r²SCAN run on Ba₇Ir₂O₁₂ [R32, #155] finished: heat of formation = -2.30 eV/atom
r²SCAN run on Hf₃In₂N₂ [P3̄m1, #164] finished: heat of formation = -1.16 eV/atom
r2SCAN+rVV10 run on Ba2PtHfO6 [Fm-3m] finished: heat of formation = -2.78 eV/atom
r²SCAN run on Ta₂Os₅GeB₂ [P4/mbm, #127] finished: heat of formation = -0.40 eV/atom
r2SCAN+rVV10 run on magnesium pyrovanadate [P3̄, #147] finished: heat of formation = -2.70 eV/atom [measured: Mg2V2O7 (phase not stated): formation enthalpy = -2842.2 kJ/mol (298 K)]
r2SCAN+rVV10 run on Cu₄ZrTe₄ [I4̄2m, #121] finished: heat of formation = -0.36 eV/atom
r2SCANh run on CuZn₂₃O₂₄ [C2/m, #12] finished: heat of formation = -1.53 eV/atom
r²SCAN run on Sr₁₁Si₄O₁₉ [I4̄m2, #119] finished: heat of formation = -3.14 eV/atom
r²SCAN run on Ti₄SnSb₃ [P6₃/mmc, #194] finished: heat of formation = -0.47 eV/atom
HSEsol run on Ag₈In₈AsTe₇S₇At [P1, #1], nonmagnetic calculation finished: heat of formation = -0.39 eV/atom
r²SCAN run on K₂Ti₂Si₂O [I4/mmm, #139] finished: heat of formation = -0.88 eV/atom
r²SCAN run on InSnF₅ [P2/c, #13] finished: heat of formation = -2.63 eV/atom